We ran G₀W₀@r2SCAN on double perovskite Ba2LuNbO6 and found that its least direct gap by G0W0 from r2SCAN is 4.91 eV and its excess of the least direct gap over the band gap by G0W0 from r2SCAN is 0.00 eV.
We ran G₀W₀@r2SCAN on BaSiF6 [R-3m, #166] (start: r²SCAN) and found that its least direct gap by G0W0 from r2SCAN is 12.76 eV and its excess of the least direct gap over the band gap by G0W0 from r2SCAN is 0.00 eV.